tetragonal ordered Si1.5Ge0.5C (I-4m2, no. 119), (1 0 0) facet, film thickness 9.8 Å
functional: LDA
electronic DOS in a window of about ±0.2 eV centered on the Fermi energy: 0.126 states/eV per atom

CdZnP2S6 (C2), sheet, 2 layers
functional: HSE06
computed Eg: 3.25 eV

orthorhombic Be3PBi (Pmm2, no. 25)
functional: PBE
electronic DOS in a window of about ±0.4 eV centered on the Fermi energy: 0.181 states/eV per atom

orthorhombic KFe2S3 (Cmcm, no. 63), (1 1 0) facet, film thickness 20.0 Å
functional: r2SCAN
remark: doubtful
work function Φ: 3.82 eV

rhombohedral ordered Cd0.5Zn0.5SnO3 (R3, no. 146), Cr at the Sn position (CrSn) (site 1 of 2), 1 out of 8
functional: PBEsol
energy of substitution: 0.15 eV

hexagonal LaCu3Pt2 (P6/mmm, no. 191)
functional: PBE
electronic DOS in a window of about ±0.4 eV centered on the Fermi energy: 0.343 states/eV per atom

monoclinic indium monotelluride (C2/m, no. 12), (1 1 0) facet, film thickness 8.3 Å
functional: PW91
EA: 4.41 eV

Th2S3-type Ti2O3 (Pnma), (100) surface, 15.8 Å film
functional: PBE
mean NN distance: 2.013 Å
film thickness (nucleus to nucleus): 16.21 Å
separation of the closest pair of atoms: 1.852 Å

trigonal ordered NbS1.25Se0.75 (P3m1, no. 156), Cl at the S position (ClS) (site 4 of 5), 20% Cl doping
functional: r2SCAN
remark: doubtful: the average over energy may be far from the value at the Fermi level itself, and can even change the other way
electronic DOS in a window of about ±0.4 eV centered on the Fermi energy: 0.522 states/eV per atom

tetragonal LaSbTe (P4/nmm, no. 129), (1 0 1) facet, film thickness 7.9 Å
functional: PBEsol
computed lowest direct band-gap energy E_dir: 0.322 eV

tetragonal ordered PbTe0.5S0.5 (P4/mmm, no. 123)
functional: PET-MAD-S 1.6 (machine-learned potential)
average volume per atom: 31.1 A^3/atom

tetragonal barium titanate
functional: PBEsol
cell length a: 3.962 Å
unit cell dimension c: 4.061 Å
measured: a = 3.994, c = 4.038 Å (tetragonal, phase stable 263-397 K)